DFT results

Within r2SCAN+rVV10, C13H9CoNO5 (C2/c) is found to have a phonon cutoff frequency of 3268 cm⁻¹, a mean phonon frequency of 1028 cm⁻¹, an equivalent Debye temperature for the first phonon frequency moment of 1972 K, a largest phonon band gap of 1521 cm⁻¹, a phonon zero-point energy EZP of 191.1 meV/atom and a specific heat at constant volume at 298 K of 0.913 J/(g K).

cadmium polonide (CdPo) (F-43m, cubic) was studied in r2SCAN+rVV10 (remark: may be too low, without LO-TO splitting), where its phonon cutoff frequency equals 137 cm⁻¹.

Within DFT-r2SCAN, the yttrium gold oxide Y₂AuO₄ (I4/mmm, tetragonal) (remark: has imaginary modes; may be too low, without LO-TO splitting) is found to have a phonon cutoff frequency of 711 cm⁻¹.

Within DFT-r2SCAN, GaNbO4 (Pnc2) is found to have a phonon cutoff frequency of 854 cm⁻¹, a mean phonon frequency of 386 cm⁻¹, an equivalent Debye temperature for the first phonon frequency moment of 740 K, a largest phonon band gap of 0 cm⁻¹, a phonon zero-point energy EZP of 71.8 meV/atom and a specific heat at constant volume at 298 K of 0.489 J/(g K).